Simulation summary

r2SCAN run on Fe₄Bi₂O₉ [R3̄c, #167] finished: mass density = 7.13 g/cm3, E_coh per atom = 4.75 eV atom⁻¹; vs measured: Fe4Bi2O9 (Pbam): density 6530 kg/m³
r2SCAN run on GaO [Pbca] finished: mass density = 4.97 g/cm3, E_coh per atom = 4.61 eV atom⁻¹
r2SCAN+rVV10 run on Zn2SnO4(CO2) [R-3m] finished: mass density = 4.44 g/cm3, E_hull (compound itself excluded from the hull) = 288 meV per atom, E_coh per atom = 4.61 eV atom⁻¹, total density of states (TDOS) at E_F = 0.02 per eV per atom
r2SCAN run on Cu2V2O7 [Fdd2] finished: mass density = 4.03 g/cm3, E_hull (compound itself excluded from the hull) = 8 meV per atom, E_coh per atom = 5.25 eV atom⁻¹; vs measured: density 3.969 g/cm³ (α, single crystal, measured density)